Q: What does HSE06 give for the (11-20) face of rhombohedral As₄Ga₄InN (space group R3m) (7.8 Å thick layer)?
A: The calculated smallest direct gap is 1.554 eV.

Task: estimate the HSE03 result for the (100) face of orthorhombic Ca₂CdSb₂ (space group Pnma) (10.7 Å thick layer).
Answer: calculated smallest direct gap 1.160 eV